Calculated properties

compound, case, functional, remark, smallest-magnitude principal value of the ⁹¹Zr hyperfine tensor [MHz], intermediate-magnitude principal value of the ⁹¹Zr hyperfine tensor [MHz], largest-magnitude principal value of the ⁹¹Zr hyperfine tensor [MHz]
m-ZrO2, "substitutional Sr impurity at the Zr site paired with a missing O atom, charge +1, spin 1/2, on the O site with 3 Zr at a mean 2.09 Å, about C1 symmetry, nucleus: Zr with 7 O at 2.04 to 2.19 Å, 2.17 Å from the atom with the most spin", hybrid DFT (HSE06), this charge is never the stable one; the isotropic part is numerically unsure by about 3 MHz; the isotropic part lacks core polarization, 11.7, 13.5, 14.4